DFT results

HSEsol predicts that AlB2-type zirconium diboride (-3% uniaxial deformation along [1-100], cell otherwise fixed) has a theoretical energy band gap of 0.0 eV. r2SCAN+SOC gives Nb10Pb7 [P-31m, #162] a theoretical energy band gap of 0.0 eV.